Crystal; Space group; System; Functional; Remark; Result
Ge₈SiC; Imm2; +1.12% shear, axes [100] and [010]; r²SCAN+rVV10; -; "density of states within about 0.2 eV of the Fermi level 0.053 states/eV per atom; energy relative to the unstrained cell 0.360 meV/atom; shear stress 0.514 GPa"
CoCuSn2; Pmn21; -; PBE; -; density of states within about 0.2 eV of the Fermi level 0.498 states/eV per atom
TiNbMo₂; C2/m; +3% shear, axes [001] and [010]; PBEsol; -; "density of states within about 0.2 eV of the Fermi level 1.079 states/eV per atom; mean Fermi velocity 4.668 10⁵ m/s; energy relative to the unstrained cell 3.471 meV/atom; shear stress 2.301 GPa"
hcp Fe; -; -; optB88-vdW; -; "density of states within about 0.2 eV of the Fermi level 1.239 states/eV per atom; mean Fermi velocity 3.675 10⁵ m/s"
Rb₅Ag₃; P3m1; -; PBEsol; -; density of states within about 0.2 eV of the Fermi level 0.534 states/eV per atom
TiW3; R-3m; -; PW91; -; "density of states within about 0.2 eV of the Fermi level 0.861 states/eV per atom; mean Fermi velocity 4.815 10⁵ m/s"
Pb4C3Ge; P-4m2; +3% biaxial strain in the (001) plane, other dimensions held; r²SCAN; doubtful; density of states within about 0.2 eV of the Fermi level 0.176 states/eV per atom
MoAsI; R3m; +1% uniaxial strain along [1-100]; PBE+D3(BJ); -; "density of states within about 0.2 eV of the Fermi level 0.241 states/eV per atom; mean Fermi velocity 3.503 10⁵ m/s; energy relative to the unstrained cell 0.808 meV/atom; uniaxial stress, positive in tension 1.290 GPa"
Au₂Ga; P6₃/mmc; -; PBE; -; density of states within about 0.2 eV of the Fermi level 0.311 states/eV per atom
CaCu5-type NdPt₅; -; +1% [0001] uniaxial strain; revPBE; -; "density of states within about 0.2 eV of the Fermi level 3.405 states/eV per atom; spin polarisation near the Fermi level 78.91 %; largest spin moment on one atom 3.220 μB"
HfWS₂Se₂; -; 2D sheet, with the lattice vectors of HfZrS₂Se₂; PW91; -; density of states within about 0.2 eV of the Fermi level 0.762 states/eV per atom
rutile NbO₂; -; -; r²SCAN; -; density of states within about 0.2 eV of the Fermi level 0.453 states/eV per atom